First-principles data

PET-OMat-S (machine-learned potential) run on Hf5CP4 (I4/m) finished: elastic modulus C44 = 57.93 GPa, highest Gamma-point phonon wavenumber of the calculated cell = 524.0 cm-1, Poisson's ratio (Voigt–Reuss–Hill average) = 0.252, aggregate compressional wave velocity VP = 5.022 km/s, vt (polycrystal) = 2.891 km/s, elastic Debye temperature θD = 372.1 K